Calculated properties

Pt4SiBi2 [P4/nmm], element: Pt | r2SCAN, with a core hole | mean Pt 4f7/2 BE (with core hole) 72.04 eV | largest Pt 4f7/2 core-level shift between any two sites 0.74 eV